SrCu₂Sb₂ in P4/nmm was studied in DFT-r2SCAN, where its percentage lattice strain Δa/a at 1% volume dilatation equals 0.34 and its Δc/c0 in percent at a ΔV/V0 of 1% equals 0.32. P-type transport in NaBr·2H₂O in P2₁/c was studied in r²SCAN + spin-orbit coupling (remark: The holes are so heavy that they may hop rather than move in bands, which the calculation assumes), where its Seebeck coefficient S at room temperature and doping concentration 1e+18 cm⁻³ equals 744 uV/K, its Seebeck coefficient S at room temperature and doping concentration 1e+19 cm⁻³ equals 546 uV/K, its Seebeck coefficient S at room temperature and doping concentration 1e+20 cm⁻³ equals 348 uV/K and its Seebeck coefficient S at room temperature and doping concentration 1e+21 cm⁻³ equals 150 uV/K. Within DFT-r2SCAN, YTaO₄ in P2₁/c is found to have a centroid of the Y-projected phonon DOS of 181 cm⁻¹, a centroid of the Ta-projected phonon DOS of 178 cm⁻¹ and a centroid of the O-projected phonon DOS of 446 cm⁻¹. Within DFT-r2SCAN, In3SbTe2 in Immm is found to have a ρa(300 K) of 18 μΩ-cm, a 300 K resistivity in the b direction of 16 μΩ-cm and a c-axis resistivity at room temperature of 20 μΩ-cm. Ba7Fe(BO3)6 in R-3 was studied in r²SCAN+U, where its average on-site force constant of Ba equals 88 N/m, its average on-site force constant of Fe equals 181 N/m, its average on-site force constant of B equals 553 N/m and its average on-site force constant of O equals 260 N/m. MgInGaO₄ in R3m was studied in DFT-r2SCAN, where its optical dielectric constant equals 3.67, its lattice contribution to the permittivity ε_latt equals 5.71, its refractive index equals 1.92, its Δn equals 0.056, its sub-gap reflectivity R equals 0.099 and its electronic polarizability αe equals 9.14 Å³ per formula unit. Within DFT-r2SCAN, ZnBeSe2 in P-4m2 (at 300 K) is found to have a phonon frequency at which cumulative κ_lat reaches 50% of the total of 60 cm⁻¹ and a phonon frequency at which cumulative κ_lat reaches 90% of the total of 132 cm⁻¹. Er(SeO₃)Cl in Pnma was studied in DFT-r2SCAN, where its NN Se–O separation equals 1.67 angstrom, its NN Er–O separation equals 2.17 angstrom and its NN Er–Cl separation equals 2.70 angstrom.